Simulation summary

At the DFT-LDA level, the (001) face of Au3Pd2La2 in C2/m, #12 (film thickness 20.1 Å) shows a DOS near EF (about ±0.2 eV) of 0.461 states/eV per atom.
According to hybrid DFT (HSE06), the (110) face of Mo8W2Ta in C2/m, #12 (film thickness 8.3 Å) has a DOS near EF (about ±0.2 eV) of 0.651 states/eV per atom.
At the BEEF-vdW level, an ultrathin sheet of VWS4 in Pmma, #51 (1 monolayer) shows a DOS near EF (about ±0.2 eV) of 0.520 states/eV per atom.
According to r2SCAN+SOC, the (001) face of PtLaGe2 in Cmcm, #63 (film thickness 6.6 Å) has a DOS near EF (about ±0.2 eV) of 0.700 states/eV per atom.
According to HISS, ZnZrSc4 in P4/mmm, #123 has a DOS near EF (about ±0.2 eV) of 0.674 states/eV per atom.
According to DFT-LDA, the (100) face of RhRuCaAs2 in I-4m2, #119 (film thickness 8.2 Å) has a DOS near EF (about ±0.2 eV) of 0.575 states/eV per atom.
At the DFT (r2SCAN) level, the (11-20) face of ordered W0.5Mo0.5Ge in P-6m2, #187 (film thickness 11.1 Å) shows a DOS near EF (about ±0.2 eV) of 0.383 states/eV per atom.
At the DFT (PBEsol) level, the (010) face of PtSeTe in P2_1/m, #11 (film thickness 7.8 Å) shows a DOS near EF (about ±0.2 eV) of 0.613 states/eV per atom.
According to DFT (PBEsol), the (10-10) face of Ga3Rh4Sc in R-3m, #166 (film thickness 6.2 Å) has a DOS near EF (about ±0.2 eV) of 0.493 states/eV per atom.
According to optB88-vdW, the (001) face of Ga6AuRu5 in Immm, #71 (film thickness 6.4 Å) (remark: doubtful) has a DOS near EF (about ±0.2 eV) of 0.943 states/eV per atom.
According to DFT (r2SCAN), the (11-20) face of Pt2Fe in P6_3/mmc, #194 (film thickness 8.6 Å) has a DOS near EF (about ±0.2 eV) of 0.695 states/eV per atom and a maximum site-projected spin moment of 3.523 μB.
According to mBEEF, the (110) face of Cu3Ni in P4/mmm, #123 (film thickness 5.3 Å) has a DOS near EF (about ±0.2 eV) of 0.649 states/eV per atom.